aluminum substituting for gallium near the interface of amorphous Al2O3 on amorphous InGaZnO4, 2.2 Å into the a-InGaZnO4 from interface 1 by DFT-r2SCAN (remark: one site in one model; a metastable level in HSE06; includes a wider rearrangement of the stack; involves a charge at which the stack's own anions bond to each other; the same calculation in HSE06 missed its lab check) -> transition level above valence band of amorphous InGaZnO4 (+2/+1) 0.86 eV
Si vacancy with added 3 H near the interface of amorphous SiO2 on amorphous InGaZnO4, 1.8 Å into the a-SiO2 from interface 1 by HISS (remark: one site in one model; includes a wider rearrangement of the stack; an unsure charge correction; the same calculation in HSE06 missed its lab check) -> transition level above valence band of amorphous InGaZnO4 (+1/-1) 1.82 eV